DFT results

| formula | space group | functional | net spin moment [Bohr magnetons per atom] |
|---|---|---|---|
| monoclinic CsBiMoO<sub>5</sub> | P2/c, no. 13 | r2SCAN | 0.00 |